{"compound": "orthorhombic ordered Hf0.125Zr0.125Ti0.75Si", "space_group": "Cmmm, #65", "method": "PBEsol", "Zr–neighbour distance averaged over the 12 closest atoms [angstrom]": 2.807}